Calculated properties

LDA predicts that the point defect V_{Te}× (site 1 of 5) in Al₇Te₁₀ in R32, rhombohedral (34-atom cell, Te-rich) (remark: doubtful: it includes the strain energy of another functional's geometry) has an E_form of 2.50 eV. PET-OMat-S (machine-learned potential) gives the point defect V_{Se}× in 2H-molybdenum diselenide (under +3.6% of biaxial strain in the (0001) plane, 24-atom cell, Mo-rich) (remark: doubtful: it includes the strain energy of another functional's geometry) an E_form of 2.09 eV.